Calculated properties

We ran DFT (PBEsol) on a neutral Cr-on-Ti antisite in TiCr2Mn (space group F-43m) (32-atom cell, from the pure elements) and found that its E$_{form}$ is 0.25 eV. We ran DFT (r2SCAN) on the (001) surface of YS2 (space group P21/c) (3.9 Å film) and found that its surface energy γ is 0.43 J/m2. When Ga substituting for Si in tetragonal SiS2 (space group I-42d) (1 in 8) is calculated with DFT (PBEsol) (remark: doubtful: the moment doesn't fit the electron count, so bands are partly filled on this k-mesh), the total spin moment m$_{s}$ of the cell is 0.630 μ_B and the largest local magnetic moment (spin contribution) is 0.047 μ_B. We ran DFT (LDA) on an atomically thin sheet of ordered GaSe$_{0.5}$S$_{0.5}$ and found that its E$_{vac}$ − E$_{VBM}$ is 6.16 eV. We ran DFT (PBEsol) on the (001) face of VCs$_{2}$F$_{4}$ (space group I4/mmm) (7.3 Å thick film) (remark: not the ground state; doubtful: the k-mesh, or the interpolation on it, may be too coarse) and found that its net spin moment is 0.42 μB/atom. When ordered Zr$_{0.5}$Ti$_{0.5}$As (space group P$\bar{3}$m1) is calculated with DFT (PBEsol), the frequency of the lowest Γ-point optical mode (negative values denote imaginary frequencies) is 106.8 cm^-1. When the (110) face of ZnRhRuTi (space group F$\bar{4}$3m) (10.6 Å thick film) is calculated with DFT (PBEsol), the surface energy γ is 2.21 J/m2. When F on the O site in Pd$_{6}$AgYO$_{8}$ (space group Pm$\bar{3}$) (substituted fraction x = 1/16) is calculated with r2SCAN+D3(BJ) (remark: doubtful: it includes the strain energy of another functional's geometry), the energy of substitution is -0.07 eV. When Co$_{2}$FeMn (space group I$\bar{4}$m2) is calculated with hybrid DFT (HSE06) (remark: doubtful: the cell isn't fully relaxed), the density of states within about 0.4 eV of the Fermi energy is 0.382 states/eV per atom, the spin polarization around the Fermi energy is -40.01 % and the largest local magnetic moment (spin contribution) is 3.869 μ_B. We ran HSE12 on the (100) face of stannite HgCu$_{2}$GeS$_{4}$ (10.9 Å thick film) (remark: doubtful: it includes the strain energy of another functional's geometry) and found that its surface energy γ is 0.99 J/m2. When the (100) face of ZnHg$_{2}$Cd$_{2}$S$_{5}$ (space group I$\bar{4}$m2) (4.0 Å thick film) is calculated with DFT (r2SCAN), the electron affinity χ is 3.93 eV. We ran DFT (PBEsol) on the (010) face of Mg$_{6}$S$_{5}$Se (space group C2/m) (11.1 Å thick film) and found that its electron affinity χ is 3.39 eV. We ran DFT (r2SCAN) on SnAuPd$_{4}$ (space group C2/m) and found that its smallest interatomic separation is 2.786 Å. We ran DFT (r2SCAN) on omega-phase Ti and found that its unit cell dimension a is 4.568 Å and its c-axis length is 2.824 Å. In experiments on it, a = 4.625, c = 2.813 Å (ω, hexagonal, 298 K). We ran DFT (r2SCAN) on NiTaGe (space group P$\bar{6}$2m) and found that its density of states within about 0.4 eV of the Fermi energy is 0.643 states/eV per atom. When a neutral S-site vacancy (site 2 of 5) in VMo$_{3}$S$_{5}$Se$_{3}$ (space group P3m1) (36-atom cell, μ$_{i}$ = μ$_{i}$(pure element)) is calculated with r2SCAN+D3(BJ), the E$_{form}$ is 3.49 eV. We ran DFT (r2SCAN) on a neutral O interstitial in RhCdF$_{6}$ (space group R$\bar{3}$) (32-site supercell) and found that its displacement d$_{max}$ of the most displaced host atom is 1.031 Å. We ran MN15-L on SnNa$_{2}$F$_{6}$ (space group P$\bar{3}$1m) and found that its calculated largest gap near E$_{F}$ is 6.293 eV and its calculated electronic gap between occupied and empty levels is 6.293 eV. We ran sX-LDA on the (010) face of Cd$_{2}$Mg$_{2}$S$_{3}$Se (space group Cm) (6.2 Å thick film) and found that its calculated smallest valence-to-conduction band gap at the same k-point is 2.922 eV. When C on the P site in Cu$_{3}$Mg$_{2}$P (space group P6$_{3}$/mmc) (substituted fraction x = 1/6) is calculated with MACE-MPA-0 (machine-learned potential), the energy of substitution is 3.64 eV. We ran DFT (r2SCAN) on the (001) surface of Zr2AuC (space group Cmcm) (9.3 Å film) and found that its surface energy γ is 1.69 J/m2. We ran DFT (r2SCAN) on a neutral Y-site vacancy in Ga$_{7}$PdY$_{2}$ (space group P$\bar{4}$m2) (30-atom cell, μ$_{i}$ = μ$_{i}$(pure element)) and found that its E$_{form}$ is 2.85 eV. We ran rev-vdW-DF2 on Nb on the Ta site in WTaS$_{2}$Te$_{2}$ (space group P$\bar{6}$m2) (doped with 25% niobium) (remark: doubtful: the cells may differ in a second way, such as a distortion that only some of them made, so their differences needn't come from the stated change) and found that its density of states within about 0.4 eV of the Fermi energy is 0.582 states/eV per atom. We ran HISS on the (110) surface of Heusler YCu2In (space group Fm-3m) (4.6 Å film) and found that its calculated E$_{g}$ is 0.00 eV.